Compound & Space group & Case & Theory & Remark & m_e* [m₀] & experimental value \\
\hline
SnZnSeTe & P63mc & - & r2SCAN+rVV10 & - & 0.47 & - \\
KNaTl2O2 & Cm & - & WC & - & 0.40 & - \\
ZrTi2Pt2NiGe3 & Cm & - & r2SCAN+rVV10 & - & 1.18 & - \\
BaZnTiSe4 & P4/nbm & - & HISS & - & 1.04 & - \\
LaSeS & Cm & - & r2SCAN & - & 0.60 & - \\
SrI2 & R-3m & sheet, 3 layers & HSE06+D3 & - & 0.56 & - \\
Rh4P4Se3S & R3 & - & PBEsol & doubtful & 1.06 & - \\
KNaPdS2 & Cmc21 & - & r2SCAN+D3(BJ)+SOC & - & 0.75 & - \\
ZnSiP2 & Fdd2 & - & r2SCAN & - & 0.35 & ZnSiP2 (I-42d): electron mass = 0.11 m_e \\
Pb3ZnSTe2Se & Pm & - & LDA & doubtful & 0.26 & - \\
Al2B3P4As & R3m & - & OFR2 & - & 0.41 & - \\
RbK2NbO4 & I-42m & - & mBEEF & - & 0.63 & - \\
Ca2MgTeS2 & Immm & - & PBEsol & doubtful & 0.44 & - \\
CsTiTe2 & C2/c & - & r2SCAN+rVV10 & doubtful & 1.75 & - \\
C7NH3Se & P1 & - & r2SCAN+D3(BJ) & doubtful & 0.45 & - \\
As2OS2 & P1 & two-dimensional (2D) nanosheet, 1 layer thick & r2SCAN+D3(BJ) & - & 0.73 & - \\
Ba2As3P3 & Cm & - & PBEsol & doubtful: the gap is so narrow that the bands may be inverted & 0.32 & - \\
NbV3O10 & P1 & - & PBEsol & doubtful & 1.92 & - \\
Mg5SSe4 & Immm & - & r2SCAN & doubtful & 0.31 & - \\
KNaPH & P3m1 & - & r2SCAN+D3(BJ)-ATM & - & 0.32 & - \\
BiSeI & P21/m & two-dimensional (2D) nanosheet, 3L & r2SCAN+D3(BJ) & - & 0.21 & - \\
Mn2CuAs2O8 & P-1 & - & HSE12 & doubtful & 4.98 & - \\
HfS2 & R-3m & - & HSE06+D3 & - & 0.54 & - \\
WMo4S10 & Cm & - & r2SCAN+D3(BJ) & doubtful & 0.67 & - \\
TiV7O16 & P1 & - & HSE12s & - & 1.20 & - \\
Mg2V2O7 & C2/m & - & r2SCAN & doubtful & 2.30 & - \\
B4PAs2Sb & Cm & - & EV93 & - & 0.32 & - \\
KNa3OBr2 & Immm & - & rSCAN & - & 0.36 & - \\
Cd4HgS3Te2 & Cm & - & r2SCAN & - & 0.09 & - \\
Mg3La3Cu3As2P4 & Cm & - & AM05 & doubtful & 0.48 & - \\
MgCu2SiS2Se2 & Fmm2 & - & PBEsol & - & 0.18 & - \\
CsKMg2SbAs & Imm2 & - & BEEF-vdW & - & 0.14 & - \\